[DFT (r2SCAN)] NiSbO4 in #65: volume per atom = 10.4 Å³ per atom
[DFT (r2SCAN)] Ga2ZnMg in #123: bulk modulus = 64 GPa